{"compound": "non-crystalline SiO₂ with 4.1 surface OH groups per square nanometer", "system": "reaction [C4H10O3P]* + Ru(chd)(CO)3 → [C4H10O3P]Ru(chd)(CO)2* + CO (Ru(chd)(CO)3 = tricarbonyl(1,3-cyclohexadiene)ruthenium) at a full inhibitor layer of butylphosphonic acid (bound by BuPO3H2 + OH* → PC4H10O3* + H2O; 3.4 per nm²), A = 1.45 nm², P = 10 Pa", "method": "transition-state theory on optB88-vdW//r2SCAN+rVV10", "remark": "not checked against measurements; one patch of a glass that a learned potential made; the slab has a lower form; with estimated vibrations", "Arrhenius activation energy of desorption of the gaseous product (250 °C) [eV]": 0.28, "log10 of the rate constant of desorption of the gaseous product in s⁻¹ (250 °C)": 10.8}
{"compound": "amorphous Si₃N₄ with surface densities of 4.3 NH₂ and 4.3 NH per nm²", "system": "reaction N-H* + Si(nPr)(OMe)3 → N-Si(nPr)(OMe)2* + MeOH (Si(nPr)(OMe)3 = trimethoxy(propyl)silane), A = 1.16 nm², P = 10 Pa", "method": "transition-state theory on r2SCAN+rVV10", "remark": "not checked against measurements; its edge-sharing tetrahedra may be unusually reactive; one patch of a glass that a learned potential made; the slab has a lower form", "Arrhenius activation energy of desorption of the gaseous product (250 °C) [eV]": 0.42, "log10 of the prefactor of desorption of the gaseous product in s⁻¹ (250 °C)": 15.5, "log10 of the rate constant of desorption of the gaseous product in s⁻¹ (250 °C)": 11.4}
{"compound": "non-crystalline Al₂O₃ with 7.2 surface OH groups per square nanometer", "system": "reaction Ru(chd)(CO)3 → Ru(chd)(CO)2* + CO (Ru(chd)(CO)3 = tricarbonyl(1,3-cyclohexadiene)ruthenium), A = 1.11 nm², P = 10 Pa", "method": "transition-state theory on HSE06-D3(BJ)//r2SCAN+rVV10", "remark": "not checked against measurements; one patch of a glass that a learned potential made; other bonds change too; the slab has a lower form", "Arrhenius activation energy of desorption of the gaseous product (250 °C) [eV]": 0.18, "log10 of the rate constant of desorption of the gaseous product in s⁻¹ (250 °C)": 12.5}
{"compound": "non-crystalline HfO₂ with 6.7 surface OH groups per square nanometer", "system": "reaction [C6H5S]* + HfCl4 → Cl* + [C6H5S]HfCl3 at a full inhibitor layer of benzenethiol (bound by PhSH + OH* → C6H5S* + H2O; 4.2 per nm²), less one molecule per cell,, A = 1.19 nm², P = 10 Pa", "method": "transition-state theory on rev-vdW-DF2//r2SCAN+rVV10", "remark": "not checked against measurements; in the adsorbed product the ligand only bridges to the surface; one patch of a glass that a learned potential made; with estimated vibrations", "Arrhenius activation energy of desorption of the gaseous product (250 °C) [eV]": 0.78, "log10 of the rate constant of desorption of the gaseous product in s⁻¹ (250 °C)": 12.5}